Simulation summary

Q: What does r2SCAN give for Ba2NiIr(0001) (R3m)?
A: The surface energy is 0.22 J/m2.

Task: estimate the r2SCAN result for TiTaN(102) (P2/m).
Answer: surface energy 2.54 J/m2